| Formula | Space group | Theory | Result |
|---|---|---|---|
| barium calcium aluminum fluoride (BaCaAlF₇) | P2/c | r²SCAN | rms displacement along one axis at 298 K (Ba) 0.095 Å; rms displacement along one axis at 298 K (Ca) 0.086 Å; rms displacement along one axis at 298 K (Al) 0.081 Å; rms displacement along one axis at 298 K (F) 0.111 Å |
| Lu5Ru2O12 | C2/m | r²SCAN | rms displacement along one axis at 298 K (Lu) 0.062 Å; rms displacement along one axis at 298 K (Ru) 0.053 Å; rms displacement along one axis at 298 K (O) 0.074 Å |
| Ti₄GeC₃ | P6₃/mmc | r²SCAN | rms displacement along one axis at 298 K (Ti) 0.052 Å; rms displacement along one axis at 298 K (Ge) 0.084 Å; rms displacement along one axis at 298 K (C) 0.059 Å |
| ZnNiTiO4 | Imma | r²SCAN+U | rms displacement along one axis at 298 K (Zn) 0.075 Å; rms displacement along one axis at 298 K (Ni) 0.067 Å; rms displacement along one axis at 298 K (Ti) 0.078 Å; rms displacement along one axis at 298 K (O) 0.071 Å |
| skippenite (Bi₂TeSe₂) | R3̄m | r²SCAN+rVV10 | rms displacement along one axis at 298 K (Bi) 0.119 Å; rms displacement along one axis at 298 K (Te) 0.105 Å; rms displacement along one axis at 298 K (Se) 0.113 Å |
| potassium cobalt sulfide (K₂CoS₂) | Ibam | r²SCAN+rVV10 | rms displacement along one axis at 298 K (K) 0.145 Å; rms displacement along one axis at 298 K (Co) 0.117 Å; rms displacement along one axis at 298 K (S) 0.129 Å |
| rubidium potassium beryllium arsenide (Rb₂K₂BeAs₂) | R3̄m | r²SCAN+rVV10 | rms displacement along one axis at 298 K (Rb) 0.177 Å; rms displacement along one axis at 298 K (K) 0.194 Å; rms displacement along one axis at 298 K (Be) 0.146 Å; rms displacement along one axis at 298 K (As) 0.166 Å |
| Ti4CoBi2 | I4/mcm | r²SCAN | rms displacement along one axis at 298 K (Ti) 0.082 Å; rms displacement along one axis at 298 K (Co) 0.091 Å; rms displacement along one axis at 298 K (Bi) 0.083 Å |
| Li₂In₂SiS₆ | Cc | r²SCAN | rms displacement along one axis at 298 K (Li) 0.171 Å; rms displacement along one axis at 298 K (In) 0.117 Å; rms displacement along one axis at 298 K (Si) 0.099 Å; rms displacement along one axis at 298 K (S) 0.121 Å |
| Y-Pd-Ga compound YPdGa₂ | Cmcm | r²SCAN | rms displacement along one axis at 298 K (Y) 0.082 Å; rms displacement along one axis at 298 K (Pd) 0.083 Å; rms displacement along one axis at 298 K (Ga) 0.087 Å |
| vanadium molybdenum oxide (VMoO₂) | Pc | r²SCAN+U | rms displacement along one axis at 298 K (V) 0.065 Å; rms displacement along one axis at 298 K (Mo) 0.073 Å; rms displacement along one axis at 298 K (O) 0.072 Å |
| CrB-type ZrAl | Cmcm | r²SCAN | rms displacement along one axis at 298 K (Zr) 0.072 Å; rms displacement along one axis at 298 K (Al) 0.082 Å |